Relaxed structures from a DFT study of S on C's site at the quadruple Shockley stacking fault (4,4) on (0001) in SiC (P63mc); 4H polytype

They can include metastable forms, forms that only their symmetry keeps from distorting, and reference structures, such as a clean host or a free molecule. Many lattices were held, and may come from another functional. Learned potentials proposed many of the starting structures, and made any amorphous part.

A periodic cell with the fault and a point defect at one site (143 C, 1 S and 144 Si atoms), relaxed in r2SCAN:
288
Lattice="9.2277 -5.3276 0 0 10.6552 0 0 0 30.1986" pbc="T T T"
Si 4.616 -2.662 0.012
Si 7.692 -2.662 0.011
Si 0.002 0.001 0.012
Si 3.078 0.001 0.011
Si 6.154 0.001 0.012
Si 1.54 2.665 0.011
Si 4.616 2.665 0.011
Si 7.692 2.665 0.012
Si 0.002 5.329 0.012
Si 3.078 5.329 0.012
Si 6.154 5.329 0.012
Si 1.54 7.993 0.011
C 4.615 -2.663 1.903
C 7.691 -2.663 1.903
C 0.001 0.001 1.903
C 3.077 0.001 1.903
C 6.153 0.001 1.904
C 1.539 2.665 1.903
C 4.615 2.665 1.903
C 7.691 2.665 1.903
C 0.001 5.329 1.903
C 3.077 5.329 1.904
C 6.153 5.329 1.903
C 1.539 7.993 1.903
Si 6.153 -3.551 2.526
Si 1.539 -0.887 2.526
Si 4.615 -0.887 2.526
Si 7.691 -0.887 2.526
Si 0.001 1.777 2.525
Si 3.077 1.777 2.526
Si 6.153 1.777 2.526
Si 1.539 4.441 2.526
Si 4.615 4.441 2.526
Si 7.691 4.441 2.526
Si 0.001 7.105 2.526
Si 3.077 7.105 2.526
C 6.153 -3.55 4.411
C 1.539 -0.887 4.411
C 4.615 -0.887 4.411
C 7.691 -0.887 4.411
C 0.001 1.777 4.411
C 3.077 1.777 4.411
C 6.153 1.777 4.411
C 1.539 4.441 4.412
C 4.615 4.441 4.411
C 7.691 4.441 4.412
C 0.001 7.105 4.412
C 3.077 7.105 4.411
Si 7.691 -4.438 5.041
Si 3.077 -1.775 5.041
Si 6.153 -1.775 5.041
Si 1.539 0.889 5.041
Si 4.615 0.889 5.041
Si 7.691 0.889 5.041
Si 0.001 3.553 5.041
Si 3.077 3.553 5.041
Si 6.153 3.553 5.041
Si 1.539 6.217 5.041
Si 4.615 6.217 5.041
Si 0.001 8.881 5.041
C 7.691 -4.439 6.933
C 3.076 -1.775 6.933
C 6.152 -1.775 6.933
C 1.538 0.889 6.933
C 4.614 0.889 6.933
C 7.69 0.889 6.933
C 0 3.553 6.933
C 3.077 3.553 6.933
C 6.152 3.553 6.933
C 1.539 6.217 6.933
C 4.614 6.217 6.933
C 0.001 8.88 6.933
Si 6.152 -3.551 7.555
Si 1.539 -0.887 7.556
Si 4.614 -0.887 7.556
Si 7.691 -0.887 7.555
Si 0.001 1.777 7.556
Si 3.076 1.777 7.555
Si 6.152 1.777 7.556
Si 1.538 4.44 7.555
Si 4.615 4.441 7.556
Si 7.69 4.441 7.555
Si 0 7.104 7.556
Si 3.077 7.105 7.556
C 6.152 -3.552 9.442
C 1.538 -0.888 9.443
C 4.614 -0.888 9.442
C 7.69 -0.888 9.442
C 0 1.776 9.443
C 3.076 1.776 9.442
C 6.152 1.776 9.442
C 1.538 4.44 9.442
C 4.614 4.44 9.442
C 7.689 4.44 9.442
C 0 7.104 9.442
C 3.076 7.104 9.442
Si 9.227 -5.328 10.066
Si 4.615 -2.664 10.065
Si 7.689 -2.664 10.066
Si 3.076 0 10.065
Si 6.152 -0.001 10.066
Si 1.538 2.664 10.065
Si 4.613 2.664 10.066
Si 7.689 2.664 10.065
Si 0.001 5.329 10.065
Si 3.075 5.328 10.066
Si 6.152 5.328 10.065
Si 1.537 7.991 10.066
C 4.615 -2.665 11.954
C 7.689 -2.665 11.954
C 3.076 -0.001 11.956
C 6.152 -0.002 11.953
C 1.537 2.664 11.956
C 4.613 2.663 11.954
C 7.687 2.662 11.954
C -0.001 5.329 11.954
C 3.075 5.329 11.953
C 6.149 5.326 11.954
C 9.226 5.326 11.954
C 1.537 7.99 11.954
Si 6.152 -1.776 12.576
Si 9.225 -1.774 12.574
Si 1.536 0.886 12.572
Si 4.617 0.886 12.571
Si 7.688 0.886 12.578
Si 9.224 3.549 12.571
Si 3.076 3.555 12.571
Si 6.149 3.55 12.58
Si 1.538 6.215 12.576
Si 4.612 6.214 12.578
Si 7.686 6.214 12.571
Si 3.077 8.875 12.574
C 6.149 -1.778 14.468
C 9.223 -1.771 14.463
C 1.535 0.886 14.473
C 4.618 0.883 14.461
C 7.687 0.886 14.468
C 6.149 3.549 14.47
C 9.219 3.545 14.461
C 3.075 3.557 14.461
C 1.535 6.214 14.468
C 4.611 6.214 14.468
C 7.68 6.211 14.461
C 3.079 8.872 14.463
Si 9.204 -3.543 15.064
Si 4.613 -0.892 15.098
Si 7.683 -0.887 15.099
Si 3.092 1.785 15.065
Si 6.152 1.774 15.099
Si 9.223 1.769 15.099
Si 1.535 4.44 15.098
Si 4.613 4.441 15.099
Si 7.684 4.436 15.098
Si 3.074 7.097 15.099
Si 6.144 7.102 15.099
Si 1.534 9.741 15.064
C 9.199 -3.545 16.968
C 4.611 -0.894 16.995
C 7.682 -0.892 16.995
C 3.089 1.783 16.969
C 6.145 1.769 16.995
C 9.219 1.77 16.994
C 1.532 4.439 16.995
C 4.606 4.437 16.994
C 7.68 4.433 16.995
C 3.069 7.098 16.995
C 6.143 7.098 16.993
C 1.53 9.738 16.969
Si 1.531 0.883 17.325
Si 6.151 -1.785 17.628
Si 9.221 -1.765 17.62
Si 4.619 0.877 17.62
Si 7.685 0.884 17.625
Si 6.139 3.544 17.628
Si 9.207 3.537 17.619
Si 3.07 3.561 17.62
Si 1.53 6.219 17.628
Si 4.608 6.212 17.625
Si 7.668 6.204 17.619
Si 3.083 8.868 17.62
C 6.153 -1.783 19.513
C 9.203 -1.753 19.509
S 1.53 0.882 19.514
C 4.643 0.89 19.51
C 7.685 0.884 19.51
C 6.141 3.545 19.511
C 9.209 3.515 19.509
C 3.093 3.576 19.51
C 1.533 6.219 19.513
C 4.61 6.213 19.51
C 7.649 6.216 19.509
C 3.084 8.846 19.509
Si 7.683 -2.662 20.156
Si 3.32 -0.147 20.248
Si 6.179 -0.014 20.158
Si 9.218 0.026 20.153
Si 7.658 2.64 20.153
Si 4.62 2.667 20.156
Si 1.534 2.948 20.248
Si 6.116 5.311 20.153
Si 3.079 5.357 20.158
Si 1.537 7.983 20.156
Si 4.632 7.969 20.153
Si 8.971 5.179 20.251
C 7.687 -2.665 22.034
C 6.156 -0.003 22.036
C 9.225 0.004 22.036
C 4.612 2.662 22.034
C 7.683 2.658 22.037
C 3.075 5.332 22.036
C 6.144 5.324 22.036
C 1.536 7.989 22.033
C 4.616 7.986 22.036
C 3.088 -0.009 22.064
C 1.537 2.677 22.064
C 9.212 5.318 22.064
Si 9.216 -3.549 22.669
Si 4.641 -0.902 22.685
Si 7.691 -0.886 22.665
Si 3.087 1.781 22.675
Si 6.151 1.768 22.666
Si 9.223 1.777 22.67
Si 4.607 4.442 22.665
Si 7.667 4.426 22.685
Si 1.54 4.469 22.685
Si 3.078 7.103 22.665
Si 6.151 7.098 22.67
Si 1.535 9.755 22.669
C 1.541 -0.888 24.548
C 7.694 -0.888 24.549
C 0.002 1.778 24.548
C 6.152 1.776 24.55
C 4.615 4.439 24.549
C 3.078 7.107 24.549
C 6.155 -3.552 24.551
C 4.621 -0.89 24.559
C 3.078 1.777 24.55
C 1.54 4.447 24.559
C 7.686 4.437 24.559
C 0.001 7.106 24.551
Si 7.69 -4.439 25.18
Si 3.079 -1.776 25.183
Si 6.159 -1.779 25.183
Si 1.541 0.889 25.176
Si 4.617 0.889 25.181
Si 7.693 0.889 25.178
Si 6.149 3.55 25.186
Si 0.002 3.554 25.183
Si 3.079 3.554 25.18
Si 1.54 6.223 25.183
Si 4.617 6.217 25.178
Si 0.001 8.878 25.18
C 7.694 -4.438 27.072
C 3.08 -1.773 27.073
C 6.157 -1.774 27.073
C 1.542 0.89 27.069
C 4.618 0.89 27.072
C 7.693 0.89 27.071
C 0.004 3.554 27.073
C 3.079 3.554 27.072
C 6.154 3.553 27.075
C 1.542 6.219 27.073
C 4.617 6.218 27.071
C 0.004 8.882 27.071
Si 6.155 -3.55 27.695
Si 1.541 -0.886 27.694
Si 4.618 -0.886 27.695
Si 7.694 -0.886 27.696
Si 0.004 1.777 27.694
Si 3.079 1.778 27.694
Si 6.155 1.777 27.696
Si 1.542 4.443 27.695
Si 4.617 4.442 27.696
Si 7.693 4.442 27.695
Si 0.003 7.106 27.695
Si 3.08 7.106 27.696
C 6.154 -3.551 29.58
C 1.54 -0.886 29.58
C 4.616 -0.886 29.581
C 7.692 -0.886 29.581
C 0.002 1.777 29.58
C 3.078 1.777 29.58
C 6.154 1.777 29.581
C 1.54 4.441 29.581
C 4.616 4.441 29.581
C 7.692 4.441 29.581
C 0.002 7.105 29.581
C 3.078 7.105 29.581

A periodic cell with the fault and a point defect at one site (143 C, 1 S and 144 Si atoms), relaxed in r2SCAN:
288
Lattice="9.2277 -5.3276 0 0 10.6552 0 0 0 30.1986" pbc="T T T"
Si 4.615 -2.664 0.003
Si 7.691 -2.664 0.003
Si 0.001 0 0.003
Si 3.078 0 0.003
Si 6.153 0 0.003
Si 1.54 2.664 0.003
Si 4.616 2.664 0.003
Si 7.691 2.663 0.003
Si 0.002 5.327 0.003
Si 3.077 5.327 0.003
Si 6.153 5.327 0.003
Si 1.539 7.991 0.003
C 4.615 -2.663 1.894
C 7.691 -2.663 1.895
C 0.002 0 1.895
C 3.078 0 1.895
C 6.154 0 1.894
C 1.54 2.664 1.895
C 4.616 2.664 1.894
C 7.692 2.664 1.895
C 0.002 5.327 1.894
C 3.078 5.328 1.894
C 6.153 5.328 1.895
C 1.54 7.991 1.894
Si 6.153 -3.551 2.517
Si 1.541 -0.888 2.517
Si 4.617 -0.887 2.517
Si 7.691 -0.887 2.517
Si 0.002 1.777 2.517
Si 3.079 1.777 2.517
Si 6.154 1.775 2.517
Si 1.541 4.44 2.517
Si 4.615 4.44 2.517
Si 7.691 4.44 2.517
Si 0.002 7.103 2.517
Si 3.078 7.103 2.517
C 6.153 -3.55 4.402
C 1.542 -0.888 4.403
C 4.618 -0.887 4.403
C 7.692 -0.886 4.402
C 0.003 1.778 4.403
C 3.08 1.777 4.402
C 6.154 1.775 4.402
C 1.542 4.442 4.403
C 4.615 4.441 4.402
C 7.691 4.44 4.404
C 0.003 7.103 4.402
C 3.079 7.103 4.402
Si 7.691 -4.437 5.029
Si 3.083 -1.778 5.029
Si 6.156 -1.775 5.036
Si 1.543 0.89 5.029
Si 4.617 0.889 5.036
Si 7.692 0.889 5.035
Si 0.003 3.558 5.03
Si 3.079 3.553 5.036
Si 6.15 3.55 5.03
Si 1.542 6.217 5.036
Si 4.617 6.216 5.035
Si 0.003 8.878 5.03
C 7.692 -4.436 6.923
C 3.089 -1.78 6.919
C 6.158 -1.774 6.929
C 1.545 0.891 6.921
C 4.618 0.889 6.929
C 7.693 0.89 6.928
C 6.146 3.548 6.92
C 0.004 3.564 6.919
C 3.08 3.553 6.929
C 1.543 6.219 6.929
C 4.619 6.216 6.928
C 0.005 8.878 6.923
Si 1.557 -0.893 7.52
Si 0.006 1.794 7.52
Si 7.679 4.433 7.521
Si 6.152 -3.549 7.554
Si 4.621 -0.887 7.555
Si 7.693 -0.882 7.556
Si 3.082 1.778 7.554
Si 6.156 1.774 7.556
Si 1.544 4.444 7.555
Si 4.615 4.443 7.555
Si 0.003 7.101 7.555
Si 3.083 7.102 7.556
C 6.152 -3.549 9.444
C 1.563 -0.897 9.418
C 4.619 -0.886 9.441
C 7.694 -0.886 9.443
C 0.006 1.801 9.418
C 3.083 1.779 9.444
C 6.157 1.776 9.443
C 1.543 4.442 9.441
C 4.617 4.442 9.443
C 7.674 4.43 9.418
C 0.003 7.101 9.444
C 3.08 7.104 9.443
Si 0.003 0.001 9.782
Si 4.612 -2.657 10.073
Si 7.681 -2.656 10.067
Si 3.096 0.007 10.064
Si 6.153 -0.001 10.069
Si 1.556 2.676 10.064
Si 4.624 2.668 10.077
Si 7.693 2.653 10.065
Si 0.006 5.321 10.073
Si 3.077 5.327 10.069
Si 6.145 5.334 10.065
Si 1.541 7.978 10.067
C 4.61 -2.66 11.962
C 7.679 -2.633 11.959
S 0.005 0.001 11.969
C 3.113 -0.004 11.959
C 6.154 0 11.958
C 7.67 2.636 11.96
C 1.554 2.696 11.959
C 4.622 2.667 11.962
C 0.002 5.32 11.963
C 3.078 5.328 11.958
C 6.119 5.322 11.96
C 1.56 7.965 11.959
Si 6.131 -1.757 12.594
Si 9.226 -1.772 12.598
Si 4.647 0.901 12.595
Si 7.684 0.854 12.601
Si 6.143 3.545 12.599
Si 3.105 3.572 12.594
Si 1.545 6.187 12.594
Si 4.583 6.226 12.601
Si 3.08 8.874 12.598
Si 7.443 -4.296 12.69
Si 1.791 1.033 12.695
Si 0.001 8.592 12.69
C 6.145 -1.774 14.484
C 9.227 -1.778 14.482
C 1.551 0.894 14.513
C 4.618 0.887 14.484
C 7.687 0.879 14.486
C 6.15 3.549 14.483
C 9.225 3.533 14.512
C 3.079 3.553 14.484
C 1.537 6.207 14.484
C 4.606 6.215 14.486
C 7.674 6.22 14.512
C 3.075 8.877 14.482
Si 9.226 -3.543 15.12
Si 4.612 -0.886 15.121
Si 7.683 -0.893 15.117
Si 9.224 1.743 15.138
Si 3.098 1.787 15.138
Si 6.154 1.769 15.117
Si 1.54 4.435 15.121
Si 4.611 4.443 15.117
Si 7.676 4.43 15.125
Si 3.07 7.098 15.117
Si 6.123 7.115 15.138
Si 1.546 9.759 15.12
C 9.222 -3.557 17.007
C 4.607 -0.891 17.011
C 7.683 -0.896 17.009
C 3.076 1.774 17.019
C 6.148 1.771 17.01
C 9.222 1.764 17.019
C 1.533 4.432 17.011
C 4.61 4.436 17.01
C 7.684 4.435 17.009
C 3.067 7.099 17.01
C 6.141 7.102 17.019
C 1.532 9.762 17.007
Si 6.145 -1.777 17.641
Si 9.223 -1.78 17.637
Si 1.534 0.884 17.635
Si 4.613 0.883 17.641
Si 7.683 0.88 17.639
Si 6.146 3.547 17.637
Si 9.223 3.545 17.637
Si 3.073 3.55 17.641
Si 1.535 6.207 17.64
Si 4.605 6.211 17.639
Si 7.683 6.212 17.637
Si 3.072 8.874 17.637
C 6.149 -1.778 19.524
C 9.225 -1.78 19.52
C 1.536 0.885 19.519
C 4.613 0.885 19.523
C 7.687 0.884 19.522
C 3.075 3.55 19.524
C 6.15 3.549 19.521
C 9.226 3.548 19.52
C 1.537 6.211 19.523
C 4.61 6.212 19.522
C 7.688 6.213 19.52
C 3.073 8.877 19.521
Si 7.688 -2.666 20.148
Si 3.074 -0.003 20.147
Si 9.225 -0.004 20.148
Si 1.536 2.661 20.147
Si 4.613 2.662 20.149
Si 7.687 2.66 20.147
Si 6.149 5.324 20.147
Si 9.227 5.325 20.147
Si 1.537 7.988 20.148
Si 4.611 7.988 20.148
Si 6.15 -0.003 20.151
Si 3.075 5.325 20.151
C 7.689 -2.666 22.033
C 3.075 -0.002 22.032
C 6.151 -0.002 22.035
C 1.537 2.661 22.033
C 4.614 2.662 22.034
C 7.689 2.662 22.033
C -0.001 5.325 22.033
C 3.075 5.325 22.035
C 6.151 5.326 22.033
C 1.537 7.989 22.033
C 4.613 7.989 22.033
C -0.001 10.653 22.032
Si 4.614 -0.89 22.659
Si 7.689 -0.89 22.658
Si -0.001 1.773 22.657
Si 3.076 1.774 22.658
Si 6.151 1.774 22.658
Si 1.538 4.438 22.659
Si 4.613 4.437 22.658
Si 7.69 4.438 22.658
Si 0 7.101 22.658
Si 3.075 7.101 22.658
Si 6.152 7.102 22.658
Si 1.537 9.765 22.657
C 1.539 -0.889 24.543
C 4.614 -0.889 24.543
C 7.69 -0.89 24.543
C 0.001 1.774 24.543
C 3.076 1.774 24.543
C 6.153 1.775 24.543
C 1.538 4.438 24.543
C 4.615 4.438 24.543
C 7.69 4.438 24.543
C 0 7.102 24.543
C 3.076 7.102 24.543
C 6.152 7.102 24.543
Si 7.69 -4.441 25.172
Si 3.077 -1.777 25.173
Si 6.152 -1.777 25.172
Si 1.539 0.887 25.172
Si 4.614 0.887 25.172
Si 7.691 0.887 25.173
Si 0.001 3.55 25.173
Si 3.077 3.55 25.172
Si 6.153 3.551 25.173
Si 1.538 6.214 25.172
Si 4.615 6.214 25.173
Si 0.001 8.878 25.172
C 7.691 -4.441 27.064
C 3.077 -1.777 27.064
C 6.153 -1.777 27.064
C 1.539 0.887 27.064
C 4.615 0.887 27.064
C 7.691 0.887 27.064
C 0.001 3.551 27.064
C 3.077 3.551 27.064
C 6.153 3.551 27.064
C 1.539 6.215 27.064
C 4.615 6.215 27.064
C 0.001 8.878 27.064
Si 6.153 -3.553 27.686
Si 1.539 -0.889 27.687
Si 4.615 -0.889 27.686
Si 7.691 -0.889 27.686
Si 0.001 1.775 27.687
Si 3.077 1.775 27.686
Si 6.153 1.775 27.686
Si 1.539 4.439 27.686
Si 4.615 4.439 27.686
Si 7.691 4.439 27.686
Si 0.001 7.103 27.686
Si 3.077 7.103 27.686
C 6.153 -3.552 29.572
C 1.539 -0.888 29.572
C 4.615 -0.888 29.571
C 7.691 -0.888 29.572
C 0.001 1.775 29.572
C 3.077 1.775 29.572
C 6.153 1.775 29.572
C 1.539 4.439 29.571
C 4.615 4.439 29.572
C 7.691 4.439 29.572
C 0.001 7.103 29.572
C 3.077 7.103 29.571

A periodic cell with the fault and a point defect at one site (143 C, 1 S and 144 Si atoms), relaxed in r2SCAN:
288
Lattice="9.2277 -5.3276 0 0 10.6552 0 0 0 30.1986" pbc="T T T"
Si 7.744 -2.604 0.033
Si 9.203 -0.076 0.033
Si 6.143 0.006 0.001
Si 7.723 2.661 0.012
Si 3.081 5.334 0.003
Si 9.225 5.321 0.002
Si 6.183 5.362 0.012
Si 1.524 7.948 0.012
Si 4.633 7.964 0.012
Si 3.073 -0.239 0.085
Si 4.819 2.786 0.084
Si 0.991 2.98 0.199
C 9.226 -5.322 1.905
C 7.669 -2.665 1.929
C 3.072 -0.018 1.925
C 6.144 0.005 1.903
C 9.218 0.019 1.928
C 4.627 2.677 1.925
C 7.688 2.669 1.909
C 3.07 5.327 1.905
C 6.151 5.334 1.91
C 1.532 7.989 1.91
C 4.609 7.99 1.909
C 1.511 2.679 1.956
Si 4.624 -0.896 2.547
Si 7.688 -0.886 2.538
Si 3.065 1.782 2.522
Si 6.164 1.771 2.547
Si 9.221 1.783 2.545
Si 7.687 4.445 2.533
Si 4.611 4.461 2.546
Si 3.07 7.104 2.533
Si 6.143 7.106 2.545
Si 1.518 9.759 2.546
Si 9.203 -3.55 2.565
Si 1.524 4.461 2.565
C 9.217 -3.553 4.442
C 4.612 -0.887 4.427
C 7.683 -0.883 4.427
C 3.074 1.778 4.413
C 6.151 1.778 4.427
C 9.224 1.785 4.434
C 4.609 4.445 4.427
C 7.685 4.444 4.422
C 1.534 4.451 4.442
C 3.071 7.107 4.422
C 6.142 7.104 4.433
C 1.532 9.769 4.427
Si 3.072 -1.774 5.055
Si 6.15 -1.775 5.06
Si 9.221 -1.771 5.06
Si 1.534 0.891 5.055
Si 4.611 0.891 5.054
Si 7.689 0.891 5.06
Si 3.072 3.555 5.055
Si 6.149 3.556 5.055
Si 9.221 3.556 5.061
Si 1.533 6.226 5.064
Si 4.607 6.221 5.061
Si 7.679 6.216 5.064
C 3.072 -1.773 6.946
C 6.148 -1.774 6.95
C 9.223 -1.773 6.95
C 1.537 0.891 6.946
C 4.611 0.891 6.945
C 7.687 0.891 6.95
C 3.073 3.553 6.946
C 6.148 3.555 6.946
C 9.223 3.557 6.951
C 1.534 6.221 6.952
C 4.607 6.218 6.951
C 7.683 6.217 6.952
Si 6.147 -3.549 7.574
Si 9.224 -3.55 7.571
Si 1.535 -0.884 7.571
Si 4.611 -0.885 7.57
Si 7.686 -0.885 7.573
Si 3.074 1.778 7.571
Si 6.149 1.779 7.57
Si 9.224 1.78 7.574
Si 1.535 4.443 7.571
Si 4.61 4.442 7.571
Si 7.685 4.443 7.574
Si 3.072 7.107 7.574
C 9.226 -3.55 9.455
C 6.149 -3.55 9.458
C 1.536 -0.886 9.456
C 4.611 -0.886 9.455
C 7.688 -0.886 9.457
C 3.074 1.778 9.455
C 6.149 1.778 9.455
C 9.225 1.779 9.458
C 1.536 4.442 9.456
C 4.612 4.441 9.456
C 7.687 4.441 9.458
C 3.074 7.107 9.458
Si 9.226 -5.326 10.081
Si 4.612 -2.661 10.082
Si 7.688 -2.662 10.082
Si 3.074 0.002 10.081
Si 6.15 0.002 10.081
Si 9.226 0.002 10.082
Si 1.536 2.666 10.081
Si 4.612 2.666 10.081
Si 7.687 2.666 10.082
Si 3.074 5.33 10.081
Si 6.149 5.329 10.082
Si 1.536 7.994 10.082
C 4.613 -2.662 11.967
C 7.689 -2.663 11.967
C -0.001 0.001 11.967
C 3.075 0.001 11.967
C 6.151 0.001 11.966
C 1.537 2.665 11.966
C 4.613 2.665 11.967
C 7.689 2.665 11.967
C 0 5.329 11.967
C 3.075 5.329 11.967
C 6.151 5.329 11.967
C 1.537 7.993 11.967
Si 7.689 -4.439 12.591
Si 3.075 -1.775 12.592
Si 6.151 -1.775 12.591
Si 1.537 0.889 12.591
Si 4.613 0.889 12.591
Si 7.689 0.889 12.591
Si 0 3.553 12.591
Si 3.075 3.553 12.591
Si 6.151 3.553 12.592
Si 1.537 6.217 12.591
Si 4.613 6.217 12.591
Si -0.001 8.88 12.591
C 7.69 -4.439 14.476
C 3.076 -1.775 14.476
C 6.152 -1.775 14.476
C 1.538 0.888 14.476
C 4.614 0.888 14.476
C 7.69 0.888 14.476
C 0 3.552 14.476
C 3.076 3.552 14.476
C 6.152 3.552 14.476
C 1.538 6.216 14.476
C 4.614 6.216 14.476
C 0 8.88 14.476
Si 6.152 -3.551 15.105
Si 1.538 -0.888 15.105
Si 4.614 -0.888 15.105
Si 7.69 -0.888 15.105
Si 0 1.776 15.105
Si 3.076 1.776 15.105
Si 6.152 1.776 15.105
Si 1.538 4.44 15.105
Si 4.614 4.44 15.105
Si 7.69 4.44 15.105
Si 0 7.104 15.105
Si 3.076 7.104 15.105
C 6.153 -3.552 16.996
C 1.539 -0.888 16.996
C 4.615 -0.888 16.995
C 7.691 -0.888 16.996
C 0.001 1.776 16.996
C 3.077 1.776 16.996
C 6.153 1.776 16.996
C 1.539 4.439 16.996
C 4.615 4.439 16.996
C 7.69 4.439 16.996
C 0.001 7.103 16.996
C 3.077 7.103 16.996
Si 7.691 -4.44 17.619
Si 3.077 -1.776 17.618
Si 6.153 -1.776 17.619
Si 1.539 0.888 17.619
Si 4.615 0.888 17.619
Si 7.691 0.888 17.619
Si 0.001 3.551 17.619
Si 3.077 3.551 17.619
Si 6.153 3.551 17.618
Si 1.539 6.215 17.619
Si 4.615 6.215 17.619
Si 0.001 8.879 17.619
C 7.691 -4.44 19.504
C 3.077 -1.777 19.503
C 6.153 -1.777 19.503
C 1.539 0.887 19.504
C 4.615 0.887 19.504
C 7.691 0.887 19.503
C 0.001 3.551 19.504
C 3.077 3.551 19.504
C 6.153 3.551 19.503
C 1.539 6.214 19.504
C 4.615 6.214 19.504
C 0.002 8.879 19.503
Si 4.615 -2.665 20.128
Si 7.691 -2.664 20.129
Si 0.001 -0.001 20.129
Si 3.077 -0.001 20.128
Si 6.154 -0.001 20.129
Si 1.539 2.663 20.129
Si 4.616 2.663 20.128
Si 7.692 2.663 20.128
Si 0.001 5.327 20.129
Si 3.077 5.327 20.129
Si 6.154 5.327 20.128
Si 1.539 7.99 20.128
C 7.69 -2.664 22.014
C 0.002 -0.001 22.016
C 3.077 -0.003 22.014
C 6.154 -0.001 22.016
C 1.539 2.663 22.015
C 4.617 2.664 22.014
C 7.693 2.664 22.013
C 0 5.327 22.014
C 3.078 5.327 22.016
C 6.156 5.327 22.013
C 1.54 7.988 22.013
C 4.615 7.988 22.013
Si 6.153 -3.553 22.639
Si 9.227 -3.551 22.638
Si 4.616 -0.893 22.636
Si 7.692 -0.889 22.643
Si 3.079 1.774 22.632
Si 6.157 1.777 22.636
Si 1.537 4.44 22.638
Si 4.619 4.441 22.637
Si 7.692 4.438 22.642
Si 0.002 7.103 22.639
Si 3.078 7.102 22.642
Si 1.539 9.762 22.637
C 9.224 -3.552 24.522
C 4.617 -0.897 24.52
C 7.692 -0.89 24.529
C 3.081 1.773 24.524
C 6.161 1.777 24.52
C 1.536 4.442 24.522
C 4.623 4.443 24.522
C 7.693 4.437 24.528
C 0.003 7.103 24.523
C 3.079 7.102 24.528
C 6.153 7.101 24.523
C 1.54 9.758 24.521
Si 1.527 0.875 25.127
Si 4.636 0.875 25.128
Si 3.081 3.568 25.128
Si 6.156 -1.783 25.16
Si 7.698 0.888 25.159
Si 0.002 3.551 25.165
Si 6.157 3.551 25.161
Si 1.539 6.22 25.161
Si 4.618 6.218 25.164
Si 7.686 6.213 25.161
Si 0 8.874 25.164
Si 3.079 8.875 25.161
C 6.151 -1.783 27.047
C 1.53 0.872 27.02
C 4.641 0.872 27.026
C 7.696 0.893 27.047
C 3.086 3.566 27.02
C 1.539 6.22 27.047
C 7.687 6.212 27.047
C 0.001 3.551 27.059
C 6.158 3.552 27.056
C 4.619 6.215 27.058
C 0.003 8.875 27.058
C 3.079 8.874 27.056
Si 3.084 1.771 27.417
Si 6.16 -3.551 27.696
Si 9.221 -3.561 27.675
Si 4.621 -0.904 27.679
Si 7.675 -0.879 27.681
Si 6.169 1.778 27.679
Si 4.627 4.445 27.68
Si 7.7 4.444 27.691
Si 1.542 4.451 27.675
Si 0.003 7.096 27.696
Si 3.077 7.093 27.69
Si 1.539 9.754 27.68
C 9.187 -3.612 29.527
C 7.635 -0.856 29.538
C 1.569 4.506 29.526
C 6.17 -3.537 29.581
C 4.622 -0.915 29.572
S 3.014 1.81 29.583
C 6.179 1.783 29.572
C 9.223 1.754 29.581
C 7.693 4.433 29.579
C 4.64 4.471 29.573
C 3.084 7.104 29.579
C 1.525 9.728 29.573
